DFT results

Calculations on the gas-phase DEA reaction GeFI3 + e⁻ → GeFI2⁻ + I with r²SCAN-D4//ωB97X-D3(BJ) (remark: not checked against measurements) yield a thermochemical reaction threshold ΔE(0 K) of -1.34 eV. Calculations on one Cu atom adsorbed on 6% biaxially tensile-strained free-standing pristine monolayer h-BN with rev-vdW-DF2 on r²SCAN+rVV10 geometries (remark: the same calculation in r2SCAN+rVV10 missed its lab check) yield a maximum binding energy over all sites, relative to the free atom (positive = bound) of 0.47 eV and a penetration transition-state energy vs. free atom of 3.64 eV.